{"compound": "amorphous multicomponent oxide with In, Ga and Zn cations in a mole ratio of 1:3:6", "system": "O atom (bonded to 1 In and 3 Zn; 3.24 Å from the defect) at an O vacancy (charge 0; the missing O was bonded to 4 Zn; nearest metals Zn at 1.6 Å, Zn at 1.8 Å, Zn at 1.9 Å, Zn at 2.6 Å and Ga at 3.5 Å)", "method": "r²SCAN", "remark": "not checked against measurements; a learned potential made the glass; with the core hole its sign may differ", "initial-state oxygen 1s core-electron binding energy minus its mean value in the film without defects [eV]": -0.53, "initial-state chemical shift of the O 1s XPS binding energy from the same atom's defect-free value [eV]": -0.04}
{"compound": "C", "space_group": "Fd-3m, #227", "system": "O–Be defect pair (OC–BeC), charge +1, spin 1/2, about Cs symmetry, nucleus: C with 4 C at 1.50 to 1.55 Å, 1.5 Å from the atom with the most spin", "method": "PBEsol on HSE06 geometries", "¹³C Fermi contact term a [MHz]": -5.91, "anisotropic ¹³C HFC A_aniso (A∥ = A_iso + 2A_aniso) [MHz]": 1.99, "net spin within the atom's Voronoi cell [electrons]": 0.010}
{"compound": "a single Ge adatom on monolayer 1T-PtS2", "method": "GGA-PBEsol", "remark": "the same calculation in r2SCAN+rVV10 missed its lab check on barriers", "minimum activation energy for surface diffusion by hopping [eV]": 0.164}
{"compound": "Si dangling bond (backed by three N) with the Si replaced by Sb, near the interface of Si3N4 on the polar faces of Al0.25Ga0.75N", "system": "5.1 Å into the amorphous Si3N4 from interface 2, the N face, (000-1), of Al0.25Ga0.75N against Si3N4", "method": "HSE06", "remark": "one site in one model", "net spin moment of the cell at charge +2 [μ_B]": 0.00, "closest-neighbor bond length of the Sb atom, to N, charge state +2 [Å]": 1.985, "IAO charge of the Sb atom, charge state +2 [e]": 1.24}